First-principles data

[RPBE//r²SCAN+rVV10] hydroxylated α-quartz SiO2(10-10) with 7.6 vicinal silanols nm⁻², etch step (*O)3Si(OH) + HF(g) + H2O(g) → (*O)3SiF + H2O(g) + H2O(g) (HF replacing OH, with H2O as the proton's relay), 1.31 nm² supercell (remark: not checked against measurements): pre-reaction coadsorption energy of the two molecules (negative values indicate binding) = -0.59 eV, reaction energy from separated reactants to separated products = -0.05 eV, reaction energy before product desorption (relative to isolated reactants) = -0.60 eV, energy to remove the two co-adsorbed product molecules to the gas phase = 0.56 eV
[HSE06-D3(BJ)//r²SCAN+rVV10] amorphous Si3N4 with surface concentrations [F] = 4.3 nm⁻² and [NH] = 4.3 nm⁻², etch step (*N)3SiF + HF(g) + NH3(g) → (*N)2SiF2 + *NH + NH3(g) (HF breaking the Si-N back bond, with NH3 as the proton's relay), at the Si atom initially bonded to one F (1.58 Å) and three N (1.73, 1.77, 1.80 Å), 1.80 Å bond cleaved, 1.16 nm² surface cell (remark: not checked against measurements; one patch of a glass that a learned potential made; one site of one small amorphous model; the surface is metastable, as it has a lower form): pre-reaction coadsorption energy of the two molecules (negative values indicate binding) = -1.34 eV